DFT results

At the r²SCAN+rVV10 level, Rb4AuBrCl2 in #139 shows a formation enthalpy of -1.66 eV per atom.